Computed values

- As1 Hf4 Te3 in P6_3/mmc: the learned potential PET-MAD, at its own relaxed structure and not DFT's volume in a learned potential, at its own relaxed structure 22.67 Å³ per atom, formation energy in a learned potential, at its own relaxed structures -0.838 eV per atom, energy above rivals in a learned potential, at its own relaxed structures 97 meV per atom
- Co1 O2 Rb1 in Pca2_1: PBE+U largest atomic moment 2.56 μB, magnetisation 0.00 T, lead of parallel spins over the best other order -161 meV per magnetic atom